Simulation summary

Crystal & Symmetry & Case & Theory & Remark & Result \\
\hline
HfB$_{2}$ & P6/mmm & interstitial Ni atom (Ni$_\text{i}$) & RPBE on r2SCAN geometries & not checked against measurements; may not be converged with the cell's size; it pushes an atom of B off its site & solution energy of Ni relative to bulk Ni 5.90 eV \\
RuSi & Pm$\bar{3}$m & V_Ru–I complex, I adjacent to 8 Si and 6 Ru, including the cost of creating the Ru vacancy, relative to gas-phase I2 and pure ruthenium & RPBE on rescaled r2SCAN geometries & not checked against measurements & energy of solution ΔE$_{sol}$ (ZPE not included) 8.66 eV; E$_{sol}$ incl. r2SCAN ZPE 8.67 eV \\
Ru2Al3 & I4/mmm & In on Al's site, the lowest of the inequivalent sites & RPBE on r2SCAN geometries & not checked against measurements & dissolution energy of In with elemental bulk In and Al as reference states 1.74 eV \\
added Rh atom in a-Zn$_{2}$SiO$_{4}$ & - & total charge -1, E$_{F}$ halfway between the band edges, sample mean over cells with the metal at each cell's lowest-energy site & DD-PBE0 on r2SCAN geometries & not checked against measurements; a learned potential made the glass; the glass settled further in some cells & solution energy relative to an isolated Rh atom -0.25 eV \\